First-principles data

HCHO* → HCO* + H* on Ru(0001) already carrying 2.0 × 10¹⁴ CH2CHCHCH2/cm², 1.02 nm² cell by r²SCAN+rVV10//rev-vdW-DF2 (remark: the same calculation in rev-vdW-DF2 missed its lab check on clean surfaces' barriers) => reaction barrier measured from the adsorbed reactant 0.15 eV, E_TS(covered) − E_TS(clean), both relative to the gas phase -0.06 eV